Simulation summary

Calculations on a surface In atom (bonded to 4 O, and to Cl of the adsorbate; 0.9 Å below the adsorbate-free surface's top heavy atom) beside reacted TaCl5 (split into Cl4Ta (on In and O) and Cl (on In)) on bare bixbyite In2O3(111) (coverage 0.56 per nm²) with r²SCAN+rVV10 (remark: other products may be lower) yield a d_min(In–O) of 2.06 Å, a longest In-O bond distance of 2.16 Å and a bond length between surface In and adsorbate Cl of 2.52 Å.